Crystal	Space group	System	Method	Remark	Result
MoCl₅ adsorbate on Mo(321)	-	-	detailed balance with unit sticking on RPBE//rev-vdW-DF2	the same calculation in rev-vdW-DF2 missed its lab check on binding energies; some starts fell apart, so it may be short-lived	log10 of the thermal desorption rate constant k_des in s⁻¹ at 200 °C -32.4; log10 of the thermal desorption rate constant k_des in s⁻¹ at 300 °C -23.6; log10 of the thermal desorption rate constant k_des in s⁻¹ at 400 °C -17.5
GaN	P63mc	ordered alloy with In on 1 of 2 Ga sites, wurtzite structure, neutral GaInN2 cell of symmetry P3m1, In fills whole (0001) planes, in tension along [0001], other stresses relaxed	RPBE	-	true stress at 1% tensile strain 2.34 GPa; true stress at 2.5% tensile strain 5.80 GPa; true stress at 5% tensile strain 11.4 GPa; true stress at 7.5% tensile strain 16.3 GPa; true stress at 10% tensile strain 20.1 GPa; true stress at 12.5% tensile strain 22.4 GPa
the gas-phase dissociative ionization e⁻ + Hf(NMe2)3(OH) → Hf(NMe2)3⁺ + OH + 2 e⁻	-	-	r2SCAN-D4//ωB97X-D3(BJ)	not checked against measurements	thermodynamic threshold (T = 0 K) 10.88 eV
an isolated pair of neutral Sr atoms	-	lowest electronic state found, relative to the separate atoms	scalar-relativistic Hartree-Fock	not checked against measurements	pair potential V(r) at r = 0.7 Å 730.6 eV; pair potential V(r) at r = 0.8 Å 467.9 eV; pair potential V(r) at r = 0.9 Å 313.0 eV; pair potential V(r) at r = 1 Å 214.4 eV; pair potential V(r) at r = 1.1 Å 149.7 eV; pair potential V(r) at r = 1.2 Å 105.7 eV
isolated neutral V–Fe atom pair	-	lowest state found, classical two-body scattering using the repulsive portion of V(R), COM collision energy	scalar-relativistic r2SCAN	not checked against measurements	elastic momentum-transfer cross section Qm at 100 eV 2.78 Å²; elastic momentum-transfer cross section Qm at 300 eV 1.77 Å²; elastic momentum-transfer cross section Qm at 1000 eV 0.990 Å²; elastic momentum-transfer cross section Qm at 3000 eV 0.509 Å²
the gas-phase dissociative electron attachment e⁻ + InCl2(OPh) → InCl(OPh) + Cl⁻	-	-	ωB97M-V//ωB97X-D3(BJ)	not checked against measurements	thermodynamic threshold (T = 0 K) 0.11 eV
Gd- and F-doped o-Hf₀.₅Zr₀.₅O₂ (Pca2₁), Gd on 6.25% of cation sites and F on 3.12% of anion sites	-	no applied stress, one SQS realization with cell contents Hf₁₅Zr₁₅Gd₂O₆₂F₂	r2SCAN+rVV10	-	volume/cation 34.00 Å^3; average anion off-centring along the polar direction, relative to the fluorite sites 0.285 Å
an isolated pair of neutral Ar and Rb atoms	-	lowest electronic state found	scalar-relativistic r2SCAN	-	HOMO energy at 3 Å -2.33 eV; HOMO energy at 3.25 Å -2.35 eV; HOMO energy at 3.5 Å -2.38 eV
gaseous MoFCl2	-	name: dichlorofluoromolybdenum	ωB97X-D3(BJ)	-	Hirshfeld atomic charge of Mo 0.65 e; Hirshfeld atomic charge of F -0.25 e; partial charge per Cl atom (Hirshfeld) -0.20 e; integrated spin density on the Mo atom (Hirshfeld partitioning) 2.70; integrated spin density on the F atom (Hirshfeld partitioning) 0.08; unpaired spin population on each chlorine from Hirshfeld analysis 0.11
(101) surface of α-cristobalite SiO₂ with a single-silanol density of 4.9 nm⁻²	-	Al atom (in C6H19AlN3; bonded to 3 N, and to O of the surface) of reacted Al(NMe2)3 (turned into C6H19AlN3 (with H from the slab, on O)), adsorbate coverage of 0.61 per nm²	PBEsol ΔSCF on r2SCAN+rVV10 geometries	not checked against measurements; other products may be lower	core-level Al 2p3/2 binding-energy shift (relative to Al bonded to 3 N in gaseous Al(NMe2)3) 0.32 eV
reaction Ni(CO)₃(PF₃)(g) + e⁻ → Ni(CO)₃⁻(g) + PF₃(g)	-	-	B2GP-PLYP-D3(BJ)//ωB97X-D3(BJ)	not checked against measurements; spin-contaminated	thermodynamic threshold (T = 0 K) 0.72 eV
zinc-blende GaP	F4̄3m, no. 216	silicon-on-gallium substitution (SiGa), q = +1, defect density 1×10²⁰ cm⁻³, without phonon-carrier scattering	PBEsol (partly with r2SCAN force constants) + T-matrix and Boltzmann transport	the same calculation in r2SCAN missed its lab check on dopants that give free carriers; the defect's scattering is probably a little low	reduction in lattice thermal conductivity at 300 K 32 %; excess thermal resistivity at 300 K 4.8 m K/kW
heavily Al-doped 4H-SiC (P6_3mc) with 2.08% substitution on the Si sublattice (1.0×10²¹ cm⁻³)	-	neutral dopant in a periodic supercell, hexagonal site with 4 C neighbors, undoped r2SCAN lattice parameters, 3m site symmetry, without SOC	r2SCAN	the same calculation in HSE06 missed its lab check; another form is close in energy, and other methods may prefer it	free-hole optical mass m_opt 1.17 mₑ; unscreened plasma energy ħω_p 1.09 eV
clean Co(0001) surface versus an a-SiO₂ surface with 4.1 OH groups per nm²	-	initial uptake of MoO2Br2 with no inhibitor, p_precursor = 10 Pa	transition-state theory on rev-vdW-DF2//r2SCAN+rVV10 (no better than guessing on published processes)	this method missed its lab check on sticking probabilities; first steps on ideal surfaces, not a film's selectivity; one patch of a glass that a learned potential made; the limits are for a further step that takes 1 s or no time; the slab has a lower form; this approach missed its lab check on selectivity; uptake on Co(0001) may be too high	lower limit of log10 r_uptake(Co(0001)) − log10 r_uptake(SiO₂) at 250 °C 3.4; lower limit of log10 r_uptake(Co(0001)) − log10 r_uptake(SiO₂) at 400 °C 3.8; lower limit of log10 r_uptake(Co(0001)) − log10 r_uptake(SiO₂) at 550 °C 3.2; upper bound of log_10(r_Co(0001)/r_SiO₂), r = uptake rate, at 250 °C 6.5; upper bound of log_10(r_Co(0001)/r_SiO₂), r = uptake rate, at 400 °C 6.2; upper bound of log_10(r_Co(0001)/r_SiO₂), r = uptake rate, at 550 °C 5.2
AlIr	Pm3̄m, no. 221	free-standing 0.64 nm thick (110) film, 3 atomic planes, ordered array of 7.9 O adatoms per nm² on the upper surface, at 300 K, current flow in the [001] direction	RPBE on rescaled r2SCAN geometries	not checked against measurements	ballistic conductance per unit width at E − EF = -0.2 eV 6.58 G₀/nm; ballistic conductance per unit width at E − EF = -0.1 eV 7.03 G₀/nm; ballistic conductance per unit width at E − EF = +0.1 eV 7.15 G₀/nm; ballistic conductance per unit width at E − EF = +0.2 eV 7.05 G₀/nm
amorphous Al2O3 with 7.2 OH per nm²	-	C atom (bonded to 3 H and C) of intact adsorbed RuCpEt(CO)2, coverage 0.90 per nm²	r2SCAN on r2SCAN+rVV10 geometries	one small patch, and a learned potential made the glass; the surface is metastable, as it has a lower form	C Bader charge (ground state) -0.05 e; Q_Bader of C (final state, incl. core-hole charge) -1.11 e; Bader electron gain ΔN of the adsorbate in response to core ionization (overestimates the transferred charge) 0.05
gas-phase dissociative ionization e⁻ + InHMeCl → InMeCl⁺ + H + 2 e⁻	-	-	B2GP-PLYP-D3(BJ)//ωB97X-D3(BJ)	not checked against measurements	thermodynamic threshold (T = 0 K) 9.70 eV
wurtzite AlN	P6₃mc, no. 186	interstitial cobalt atom (Coᵢ)	DD-RSH-CAM	a lower state may be missing; a further charge may be stable; this method missed its lab check	most positive stable charge 2 e
Al₃V	I4/mmm, no. 139	aluminum interstitial (Alᵢ), (Al-Al)_Al dumbbell interstitial, ~⟨001⟩ orientation, D0₂₂ lattice	RPBE + dilute-defect thermodynamics	not checked against measurements	Arrhenius formation energy at 300 °C at exact stoichiometry 4.70 eV; effective defect formation energy E_f,eff from the local Arrhenius slope of concentration at 300 °C, off-stoichiometric with 0.2 at.% excess Al 4.31 eV; effective defect formation energy E_f,eff from the local Arrhenius slope of concentration at 300 °C, off-stoichiometric with 0.2 at.% excess V 4.99 eV
isolated neutral V–Re atom pair	-	lowest electronic state found, unrestricted calculation	scalar-relativistic r2SCAN	-	⟨S²⟩ at 1.3 Å 0.00; ⟨S²⟩ at 1.4 Å 0.00; ⟨S²⟩ at 1.5 Å 0.00; ⟨S²⟩ at 1.6 Å 0.00; ⟨S²⟩ at 1.8 Å 0.98
fluorinated monoclinic HfO2(-111), with 18.3 F per nm²	-	one impact of a neutral 15 eV Ar atom, incident along the normal, aimed at a point 0.1 Å from the highest Hf atom, on a line that passes 0.54 Å from F 1.8 Å above the top and 0.10 Å from Hf at the top, slab at 0 K, at the moment of the greatest force on the projectile	r2SCAN+rVV10 on r2SCAN geometries	not checked against measurements; one trajectory, not a mean	potential energy V (zero for the slab at rest with the projectile far away) 5.37 eV
a-Si₃N₄ with 4.3 NH₂/nm² and 4.3 NH/nm²	-	reaction [C2H3O2]* + MoOF4 → F* + [C2H3O2]MoOF3 at a full inhibitor layer of acetic acid (bound by AcOH + NH2* → C2H3O2* + NH3; 4.3 per nm²), at a gas pressure of 10 Pa, in a 1.16 nm² simulation cell	transition-state theory on rev-vdW-DF2//r2SCAN+rVV10	not checked against measurements; a higher saddle may lie on the way; an unconfirmed saddle; its edge-sharing tetrahedra may be unusually reactive; its electronic state is in doubt; one patch of a glass that a learned potential made; the by-product is still bonded; the slab has a lower form; with estimated vibrations	log10 of the net turnover frequency in s⁻¹ at 250 °C, neglecting competing reactions -6.8; log10 of the net turnover frequency in s⁻¹ at 400 °C, neglecting competing reactions -5.0; log10 of the net turnover frequency in s⁻¹ at 550 °C, neglecting competing reactions -3.8
Ru(0001), with a quarter layer of O in hcp hollows (2×2)	-	F atom (bonded to C; one of 3 alike) of intact adsorbed CF3COOH, coverage 0.99 per nm²	r2SCAN ΔSCF on r2SCAN+rVV10 geometries	not checked against measurements; a charge-transfer final state, so the main line may lie higher	F 1s BE shift (after adding the work function of the surface without adsorbates, reference: F attached to C in CF₃COOH vapor) -1.30 eV; final-state relaxation contribution to the F 1s chemical shift from fluorine bonded to carbon in the free CF₃COOH molecule, vacuum-referenced by adding the adsorbate-free surface's work function -1.56 eV
amorphous gallium-zinc oxide (1:5 Ga:Zn)	-	O atom (bonded to 1 Ga and 2 Zn; 3.74 Å from the defect) at an O vacancy holding one H (charge +1; as H on metal; the missing O was bonded to 1 Ga and 3 Zn; nearest metals Zn at 1.5 Å, Zn at 2.1 Å, Zn at 2.1 Å, Ga at 2.4 Å and Zn at 3.4 Å)	LAK on r2SCAN geometries	such values missed their lab check; a learned potential made the glass	nuclear quadrupole coupling constant C_Q of ¹⁷O 4.93 MHz
reaction La(NH₂)₂(g) + e⁻ → La(NH₂)⁻(g) + NH₂(g)	-	-	CCSD(T)//ωB97X-D3(BJ)	not checked against measurements	thermodynamic threshold (T = 0 K) 3.24 eV
AlRu	Pm3̄m, no. 221	interstitial argon diffusion, at the highest-energy saddle point for 3D diffusion, Ar coordinated by 2 Al and 4 Ru	r2SCAN	-	minimum Ar-Al distance 2.18 Å; minimum Ar-Ru distance 2.23 Å; distance between the Ar atom and the closest Al site of the perfect lattice 1.52 Å; jump length of Ar 0.94 Å
the reaction I2* → 2 I* on Ni-terminated δ-Ni2Si(100) (axes b < a < c)	-	-	optB88-vdW//rev-vdW-DF2	the same calculation in rev-vdW-DF2 missed its lab check; the saddle is mainly another motion than the bond's breaking; a reactant or product has no intact minimum	TS energy vs. gas-phase reactant -1.40 eV
Cl atom transfer from adsorbed SiCl₂F₂ to the Si-terminated Mo₃Si(110) surface, leaving SiClF₂*	-	-	optB88-vdW//rev-vdW-DF2	the same calculation in rev-vdW-DF2 missed its lab check; DFT didn't follow the whole path	Ea from the adsorbed reactant 0.36 eV; TS energy vs. gas-phase reactant -0.08 eV
CaF2	Fm-3m	interstitial Ni	r2SCAN with HSE06 band edges	a lower state may be missing; less sure for a partly filled d or f shell; an unsure finite-size correction; the carriers may be the host's own; a charge may not be stable; the host's gap may be too narrow	(+3/+2) defect level above the top of the valence band 0.69 eV; (+3/+2) defect level below the bottom of the conduction band 8.76 eV
single F atom adsorbed on the fcc Ir(110) surface in each periodic cell	-	A = 125 Å² per surface cell	PBEsol + Boltzmann transport	the same calculation in r2SCAN missed its lab check	drift-momentum loss fraction 1 − p on electron scattering (specular = 0) 0.548; resistivity size-effect coefficient per surface, Δρ × t, thick-film limit, average over current directions 3.81 μΩ cm nm; one surface's contribution to (ρ − ρ0)d in a thick film with current along [11̄0] 2.85 μΩ cm nm; one surface's contribution to (ρ − ρ0)d in a thick film with current along [001] 4.77 μΩ cm nm; diffuse scattering cross section per defect 7.5 Å²; ρt (defective) − ρt (clean), scaled to an areal defect density of 1 nm⁻² 0.52 μΩ cm nm
cubic diamond (C)	-	indium at a substitutional site (InC), global-minimum configuration found for each charge state	HSE06	-	lowest eigenvalue of the elastic dipole tensor in charge state 0 (positive for lattice expansion) 39.0 eV; intermediate eigenvalue of the elastic dipole tensor in charge state 0 (positive for lattice expansion) 50.7 eV; elastic dipole tensor, max. principal value (q = 0, > 0 for expansion) 50.7 eV
W(C2H5)F4 adsorbed on W(110)	-	-	rev-vdW-DF2	some starts fell apart, so it may be short-lived	adsorbate C–C bond length 1.53 Å; length of the longest W-F bond within the adsorbed species 2.15 Å